Calculated properties

1. tetragonal ordered Na0.5Li0.5H (P4/mmm): r2SCAN meta-GGA (remark: doubtful: the cell and its end members may not have kept one structure) enthalpy of mixing ΔH_mix from the Fm-3m end members NaH and LiH 58.66 meV per atom